First-principles data

ZrSn2S6, nanosheet, keeping the TiSn2S6 lattice | PBE | mean distance to the closest neighbouring atom 2.560 Å | thickness t measured between outermost atomic centres 3.040 Å | average distance from the Zr site to its 6 nearest neighbors 2.573 Å
rhombohedral Fe4PtNi2 in #166, keeping the Fe4CoNi2 lattice | WC | net spin moment 1.78 μ_B/atom
Hg2AsBr in R3m | PBE+D3(BJ) | a-axis length 4.503 Å | unit-cell edge length c 21.84 Å | calculated density 7.221 g cm⁻³ | mean distance to the closest neighbouring atom 2.665 Å
α-Al | r2SCAN | bulk modulus K 93 GPa [experiment: bulk modulus = 75.5 GPa (293 K, 99.99% purity)]
monoclinic Mg2GeSiN4 in #7 | HSE06@PBE | calculated direct gap Eg,dir 5.024 eV
hexagonal Sc2GaAlO6 in #187 | SevenNet-l3i5 (machine-learned potential) | polycrystalline shear modulus in the Voigt-Reuss-Hill approximation 85.60 GPa | Hill Young's modulus EH 222.7 GPa | C11 287.5 GPa | C12 143.6 GPa | C13 136.8 GPa | C33 267.2 GPa
hexagonal ScTi4AlN2 in #187 | PBEsol | cell volume per atom 13.8 A^3/atom
Pb2ZrHfO6 in P4mm | MACE-MPA-0+D3(BJ) (machine-learned potential) | heat of formation -2.71 eV per atom